DFT results

| formula | symmetry | theory | result |
|---|---|---|---|
| Nb2Pd2Pt | Immm | r2SCAN | field gradient Vzz (Pt) -8.08 ×10²¹ V/m²; field gradient's asymmetry (Pt) 0.05 |
| AcOsH5 | Cmcm | r2SCAN | field gradient Vzz (Os) 47.4 ×10²¹ V/m²; field gradient's asymmetry (Os) 0.06; quadrupole coupling size (Os) 985 MHz; highest NQR line (Os) 493 MHz |
| Ba2CeHgSe5 | Cmc21 | r²SCAN+rVV10 | field gradient Vzz (Hg) 38.6 ×10²¹ V/m²; field gradient's asymmetry (Hg) 0.43; quadrupole coupling size (Hg) 362 MHz; highest NQR line (Hg) 186 MHz |
| Ti2IrS6 | C2/m | r²SCAN+rVV10 | field gradient Vzz (Ir) 16.2 ×10²¹ V/m²; field gradient's asymmetry (Ir) 0.07 |
| Rb3IrO6 | P4/mnc | r2SCAN | field gradient Vzz (Ir) 4.40 ×10²¹ V/m²; field gradient's asymmetry (Ir) 0.00; quadrupole coupling size (Ir) 86.8 MHz; highest NQR line (Ir) 43.4 MHz |
| Hf4IrCu3 | Pmmm | r2SCAN | field gradient Vzz (Ir) 12.1 ×10²¹ V/m²; field gradient's asymmetry (Ir) 0.15; quadrupole coupling size (Ir) 239 MHz; highest NQR line (Ir) 120 MHz |
| Ba2AuGa3Al4 | P-4m2 | r2SCAN | field gradient Vzz (Au) -13.7 ×10²¹ V/m²; field gradient's asymmetry (Au) 0.00 |
| PtAuGa4 | P4/mmm | r2SCAN | field gradient Vzz (Pt) 2.02 ×10²¹ V/m²; field gradient's asymmetry (Pt) 0.00; field gradient Vzz (Au) -3.58 ×10²¹ V/m²; field gradient's asymmetry (Au) 0.00; quadrupole coupling size (Au) 47.3 MHz; highest NQR line (Au) 23.6 MHz |